First-principles data

Rh2Pt5 in C2/m, +1% uniaxial strain along [100] by DFT-r2SCAN -> length of lattice vector a 8.815 Å, b lattice parameter 3.886 Å, lattice parameter c 6.165 Å, density 18.77 g/cm^3, average nearest-neighbor distance 2.730 Å, minimum first-shell coordination distance d<sub>min</sub> of Pt 2.722 Å